First-principles data

Calculations on neutral Sc on the Pd site (site 3 of 4) in Ag₂Pd₉Sc (P4/mmm, tetragonal) (vs. pure elements, 24 atoms/cell) with DFT-PBEsol yield a formation energy E_f of -2.6 eV.

With r2SCAN+rVV10, we obtain for a neutral O vacancy (site 1 of 3) in CuBa₄NaC₂O₁₀ (I4̄2m, tetragonal) (vs. pure elements, 36 atoms/cell) a formation energy E_f of 5.0 eV.

Calculations on a neutral Hf vacancy in Hf₂CSi (P6₃/mmc, hexagonal) (vs. pure elements, 32 atoms/cell) with MACE-MPA-0 (machine-learned potential) yield a formation energy E_f of 4.6 eV.

With WC, we obtain for neutral B in an interstitial position in AlTa₄Si (P4/mcc, tetragonal) (vs. pure elements, 24 atoms/cell) (remark: doubtful: it includes the strain energy of another functional's geometry) a formation energy E_f of 0.5 eV.

Calculations on a neutral K vacancy in Ag₃Na₂KP₂ (R3̄m, rhombohedral) (vs. pure elements, 32 atoms/cell) with DFT-PBEsol yield a formation energy E_f of 1.9 eV.

With DFT-HSE06, we obtain for a neutral Rh vacancy (site 2 of 3) in Al₆NiRh₃ (P3m1, trigonal) (vs. pure elements, 30 atoms/cell) (remark: doubtful: it includes the strain energy of another functional's geometry) a formation energy E_f of 2.6 eV.

Calculations on a neutral Ti-on-Bi antisite in TiBiSe2 (P-6m2) (36-atom cell, from the pure elements) with DFT-r2SCAN (remark: doubtful) yield a formation energy E_f of -0.7 eV.

Calculations on a neutral Ge vacancy (site 3 of 7) in ordered Sn₀.₃Ge₀.₇ (Imm2, orthorhombic) (30-atom supercell, Sn-rich conditions) with DFT-r2SCAN yield a formation energy E_f of 2.7 eV.

Calculations on a neutral N self-interstitial in Zr₃N₂S (P6₃/mmc, hexagonal) (vs. pure elements, 48 atoms/cell) with PET-OMAD-S (machine-learned potential) yield a formation energy E_f of 1.7 eV.

Calculations on a neutral Ru self-interstitial in SnRuLa (C2/m, monoclinic) (vs. pure elements, 36 atoms/cell) with DFT-r2SCAN yield a formation energy E_f of 2.0 eV.

Calculations on neutral H in an interstitial position in ZnCd₅Te₆ (Pm, monoclinic) (vs. pure elements, 24 atoms/cell) with r2SCAN+SOC (remark: doubtful: it includes the strain energy of another functional's geometry) yield a formation energy E_f of 1.9 eV.

With MACE-MPA-0 (machine-learned potential), we obtain for a neutral Cu vacancy in Cr₃Cu₂SbS₈ (R3̄m, rhombohedral) (vs. pure elements, 28 atoms/cell) a formation energy E_f of 0.9 eV.

With DFT-HSE06, we obtain for neutral H in an interstitial position in Y₅La₃S₈ (R3̄m, rhombohedral) (vs. pure elements, 32 atoms/cell) (remark: doubtful: it includes the strain energy of another functional's geometry) a formation energy E_f of -0.1 eV.

Calculations on a neutral W vacancy (next to 2 Mo and 6 W) in MoW₈ (I4/mmm, tetragonal) (27-atom supercell, W-rich conditions) with DFT-PBEsol (remark: doubtful) yield a formation energy E_f of 3.5 eV.

Calculations on a neutral Ru-on-Zn antisite in RuPdZnGa (F-43m) (32-atom cell, from the pure elements) with DFT-r2SCAN yield a formation energy E_f of 2.1 eV.

With DFT-HSE06, we obtain for neutral O in an interstitial position in ordered In₀.₈₇₅Al₀.₁₂₅P (Fmm2, orthorhombic) (vs. pure elements, 32 atoms/cell) (remark: doubtful: it includes the strain energy of another functional's geometry) a formation energy E_f of -2.1 eV.